## Cs2CaCl2I2 (I4/mmm), (100) surface, 5.4 Å film
HSE06 results
theoretical direct gap E_g,dir: 4.971 eV

## LaCu2Al3 (P6/mmm), neutral La vacancy, 72-atom cell
SOGGA results
N(E) within ~0.4 eV of E_F: 0.334 states/eV per atom

## hexagonal YRu6As4 (P-6m2), neutral native Y interstitial (Y(i)), calculated in a cell of 33 atoms
r2SCAN+D3(BJ) results
remark: doubtful: the average over energy may be far from the value at the Fermi level itself, and can even change the other way
N(E) within ~0.4 eV of E_F: 0.457 states/eV per atom

## rhombohedral Cu3TeS3F (R3m), Te-site Se (SeTe), 1 out of 4
PBEsol results
theoretical electronic gap between occupied and empty levels: 0.164 eV
theoretical largest E_g near the Fermi energy: 0.289 eV

## tetragonal Ti4CoCu3 (P4mm), Cu-site Cd (CdCu) (next to 2 Co, 6 Cu and 6 Ti), 1 out of 12
r2SCAN results
cell length a: 4.328 Å
c lattice constant: 6.019 Å
average of the 14 shortest interatomic distances from the doping site: 2.838 Å
ΔV/V (per-atom volumes): 1.861 %

## tetragonal SrZn11 (I41/amd), Zn-site Ag (AgZn) (site 3 of 3), 1 out of 22
LDA results
remark: doubtful: it includes the strain energy of another functional's geometry
substitution energy E_sub: -0.09 eV

## orthorhombic Mn2FeGe3 (Cmmm), neutral Ge-on-Fe antisite (GeFe), pure-element reservoirs, 36-atom supercell
PBEsol results
formation enthalpy: 2.03 eV

## trigonal ordered Sr0.25Ca0.75Cu (P3m1), Ca-site Mg (MgCa) (site 3 of 3), 1 out of 12
PBEsol results
N(E) within ~0.4 eV of E_F: 0.605 states/eV per atom

## perovskite GdInO3
r2SCAN results
magnetization M: 1.40 μ_B/atom

## spinel FeV2O4, vanadium-site Mn (Mn(V)), 1 out of 8
r2SCAN results
N(E) within ~0.4 eV of E_F: 0.460 states/eV per atom
near-E_F spin polarization: 100 %
net spin magnetic moment per cell: 2 Bohr magnetons
maximum atom-resolved spin moment: 4.056 Bohr magnetons

## Pt2NiCu5 (P-4m2)
PBEsol results
single-crystal elastic constant C33: 258.9 GPa
single-crystal elastic constant C44: 108.3 GPa
Poisson's ratio (Hill): 0.344

## MgZn7SeTe7 (Pmm2)
r2SCAN results
orientationally averaged effective hole mass (harmonic average): 0.253 m_0
modulus of rigidity (Hill average): 23.78 GPa
E_Hill: 61.50 GPa
alloy formation enthalpy from the Pmm2 parent compounds Mg8SeTe7 and Zn8SeTe7: -7.945 meV atom⁻¹
Poisson's ratio (Hill): 0.293
aggregate compressional wave velocity V_P: 3.908 km s⁻¹

## rhombohedral Ni3AuSb8 (R-3), (0001) facet, 7.3 Å slab
HSE06 results
work function Φ: 4.62 eV

## Si5CGe4 (I-4), neutral Si-on-Ge antisite, 40-atom cell
evGW0@PBEsol results
theoretical largest E_g near the Fermi energy: 0.954 eV
theoretical electronic gap between occupied and empty levels: 0.954 eV

## rhombohedral Sb2Se2Te (R3m), Sb-site Na (NaSb) (next to 6 Se), 1 out of 14
r2SCAN+rVV10 results
cell length a: 4.093 Å
c lattice constant: 29.57 Å
average of the 6 shortest interatomic distances from the doping site: 2.974 Å
ΔV/V (per-atom volumes): -1.170 %

## D019 MoIr3, Mo-site Co (CoMo), 16.7% Co-doped
r2SCAN results
N(E) within ~0.4 eV of E_F: 0.588 states/eV per atom
near-E_F spin polarization: -9.44 %
net spin magnetic moment per cell: 3.374 Bohr magnetons
maximum atom-resolved spin moment: 2.283 Bohr magnetons